Computed values

Crystal & Space group & System & Functional & Remark & Result & experimental value \\
\hline
In$_{3}$AgAs$_{2}$Te$_{2}$ & #115 & - & Boltzmann equation in the hybrid HSE06 & k-mesh untested & κ$_{L}$,max/κ$_{L}$,min at room temperature (HSE06, BTE) 1.92; κ$_{L}$ along the lowest-κ direction at room temperature (HSE06, BTE) 1.83 W m⁻¹ K⁻¹; HSE06 lattice thermal conductivity κ$_{lat}$ at room temperature, averaged over x, y and z 2.96 W m⁻¹ K⁻¹ & - \\
LaGaSe2 & Pm & (110) surface & r²SCAN+rVV10 & may be polar & surface energy σ 0.78 J/m2 & - \\
Cu$_{5}$Mn & #12 & - & r2SCAN meta-GGA & - & maximum on-site magnetic moment 3.83 μB; spontaneous magnetization 0.67 T; abs(P(E$_{F}$)) 23 %; ferromagnetic stabilization energy relative to the lowest competing magnetic order 27 meV per magnetic atom & - \\
HgNa$_{2}$GeTe$_{4}$ & #82 & - & HSE06 hybrid DFT & - & calculated E$_{g}$ (direct) 1.68 eV & - \\
cubic tantalum carbide & - & - & r2SCAN meta-GGA & - & intrinsic resistivity at 300 K 19.2 μΩ cm & resistivity = 30 μΩ cm (NaCl type) \\
GaZn$_{2}$CuS$_{4}$ & #121 & - & r²SCANh & - & electronic contribution to the dielectric constant 5.82; minimum optical phonon frequency at q = 0 88 1/cm; frequency of the highest optical mode at the Γ point (LO–TO splitting included) 386 1/cm & - \\
ZnInAlS4 & I-4 & - & r2SCAN meta-GGA & - & calculated E$_{g}$ 2.69 eV & - \\
Sr2AuIn3 & Cm & - & r²SCAN+rVV10 & - & modulus of rigidity 27 GPa; elastic modulus 67 GPa & - \\
Sr2ZrNb4O9 & P4/mmm & - & r2SCAN meta-GGA & - & bulk modulus K 191 GPa & - \\
La$_{5}$Si$_{3}$N$_{9}$ & #64 & - & Meep, on r²SCAN with the gap of HSE06 & - & zone efficiency of a planar lens at 365 nm 45.3 % & - \\
BiInTe & Pnma & (101) surface & r2SCAN meta-GGA & - & surface energy σ 0.38 J/m2 & - \\
Zr$_{2}$Dy$_{2}$O$_{7}$ & #227 & - & HSE06 hybrid DFT & 4f levels left out & calculated E$_{g}$ (direct) 4.46 eV; calculated band gap with SOC 4.41 eV & - \\
Ru$_{3}$YB$_{2}$ & #191 & (21$\bar{3}$0)-oriented surface & r2SCAN meta-GGA & - & vacuum work function 3.61 eV & - \\
Pd$_{4}$Sc$_{3}$Ge$_{4}$ & #71 & - & r²SCAN+rVV10 & - & bulk modulus K 139 GPa & - \\
SrPd5 & P6/mmm & (21-30) surface & r²SCAN+rVV10 & - & surface energy σ 1.65 J/m2 & - \\
ZnCu$_{2}$GeTeS$_{3}$ & #1 & temperature: 300 & r2SCAN meta-GGA & - & lattice thermal conductivity along the c axis at room temperature (BTE, r2SCAN) 5.92 W m⁻¹ K⁻¹ & - \\